{"formula": "Ni4AuAgIn6", "sg": "P2/m, no. 10", "case": "neutral gold on the indium site (next to 1 Ag, 1 Au, 3 In and 4 Ni), supercell size: 36 atoms, reference: pure elements", "xc": "BEEF-vdW", "remark": "doubtful: it includes the strain energy of another functional's geometry", "defect formation enthalpy ΔH_f [eV]": 0.19}
{"formula": "AlPS2Se2", "sg": "P222, no. 16", "case": "neutral sulfur on the selenium site, supercell size: 24 atoms, reference: pure elements", "xc": "MACE-MPA-0 (machine-learned potential)", "remark": "doubtful: it includes the strain energy of another functional's geometry", "defect formation enthalpy ΔH_f [eV]": -0.37}